Computed values

crystal	symmetry	theory	6d orbital population per Th atom (occupied states)	Th 6d-band center vs. EF (occupied states) [eV]	5f orbital population per Th atom (occupied states)	Th 5f-band center vs. EF (occupied states) [eV]	3d orbital population per Ni atom (occupied states)	Ni 3d-band center vs. EF (occupied states) [eV]
CdNiTh	Cmcm	r²SCAN	3.2	-2.42	0.6	-1.71	8.8	-2.29